First-principles data

PBE0-D3(BJ)//ωB97X-D3(BJ) gives the formation of the TaCl2(NH2)⁺/Cl⁻ ion pair in electron collisions with free TaCl3(NH2) molecules (remark: not checked against measurements) a reaction threshold energy from thermochemistry at 0 K of 7.85 eV.
CCSD(T)//ωB97X-D3(BJ) predicts that the gas-phase dissociation InCl2(OMe) → InCl2 + OCH3 (remark: not checked against measurements) has a bond dissociation energy (BDE) at 0 K of 2.99 eV.